DFT results

Crystal; Space group; System; Theory; Remark; Formation energy [eV]
LaPdIn₄Ga₂; P4/mmm; neutral O interstitial, 32-atom supercell, elemental reference states; MACE-MPA-0 (machine-learned potential); -; -2.97
Pb₃Sn₂S₄Se; Imm2; neutral Pb self-interstitial, 30-atom supercell, elemental reference states; r²SCAN; -; 1.68
Cu₅SnAs; P4/mmm; neutral Cu vacancy (11-fold site), 28-atom supercell, elemental reference states; PET-OMat-S (machine-learned potential); -; 0.01
RuCo₂NiAl₄; P4/mmm; neutral N interstitial, 32-atom supercell, elemental reference states; LDA; doubtful: it includes the strain energy of another functional's geometry; 0.45
Ca₃STe₂; P-3m1; neutral Ca self-interstitial, 24-atom supercell, elemental reference states; PBEsol; -; 3.03
TaWN; P31m; neutral N vacancy (site 1 of 2), 27-atom supercell, elemental reference states; r²SCAN; -; 1.63
Au3Ag7Zn; P3; neutral Zn-on-Ag antisite (next to 9 Ag and 3 Au), 33-atom cell, from the pure elements; MACE-MPA-0 (machine-learned potential); -; -0.27
Al3BN2P2; P3m1; neutral B-on-Al antisite (site 2 of 3), 32-atom cell, from the pure elements; r2SCAN-L; doubtful: it includes the strain energy of another functional's geometry; 3.75
CdHg₅STe₅; Cm; neutral H interstitial, 36-atom supercell, elemental reference states; HSE06; doubtful: it includes the strain energy of another functional's geometry; 0.67
K2Hg2SO3Cl4; P21/m; neutral O vacancy (2-fold site), 24-atom cell, from the pure elements; rev-vdW-DF2; doubtful: it includes the strain energy of another functional's geometry; 2.41
Ba₂Ag₄BiAs₃; P-4m2; neutral As vacancy (4-fold site), 30-atom supercell, elemental reference states; HSE06; doubtful: it includes the strain energy of another functional's geometry; 0.43
Ti₁₀VSb₅; C2; neutral vanadium antisite on the Sb site (next to 10 Ti), 32-atom supercell, elemental reference states; r²SCAN; -; 2.34